Task: estimate the r2SCAN+rVV10 result for the reaction O-H* + O-SiMe2Cl* → (O)2SiMe2* + HCl (later ligand exchange; following O-H* + SiMe2Cl2 → O-SiMe2Cl* + HCl; the grafted Si is bonded to one O of the surface) on amorphous SiO2 with 4.1 OH/nm² (1.45 nm² surface cell) (remark: one patch of a glass that a learned potential made).
Answer: H-Cl distance at the transition state (a bond that the reaction forms) 2.18 Å, Si-O distance at the transition state (a bond that the reaction forms) 2.20 Å, H-O distance at the transition state (a bond that the reaction forms) 1.65 Å, O-H distance at the transition state (a bond that the reaction breaks, shorter of two) 0.97 Å, O-H distance at the transition state (a bond that the reaction breaks, longer of two) 0.99 Å and Si-Cl distance at the transition state (a bond that the reaction breaks) 2.26 Å

Q: What does ωB97X-D3(BJ) give for the gas-phase protolysis Ta(NH2)2Br3 + NH3 → Ta(NH2)3Br2 + HBr?
A: The Ta-N distance (new bond in the first product) is 1.99 Å, the Ta-N Mayer bond order (new bond in the first product) is 1.22, the Hirshfeld charge on the Ta in the first product is 0.68 e, the H-Br distance (new bond in the second product) is 1.42 Å and the H-Br Mayer bond order (new bond in the second product) is 0.99.